DFT results

Q: What does DFT-PBEsol give for the zincblende Si0.5Ge0.5(1 1 0) surface (15.7 Å thick hydrogen-passivated film)?
A: The distance between the film's outermost nuclei other than H is 13.65 Å and the shortest distance between two atoms other than H is 2.382 Å.

Q: What does DFT (LDA) give for the rhombohedral ordered Sn0.5Ge0.5(11-20) surface (R-3m) (4.3 Å thick hydrogen-passivated film)?
A: The distance between the film's outermost nuclei other than H is 2.246 Å and the shortest distance between two atoms other than H is 2.418 Å.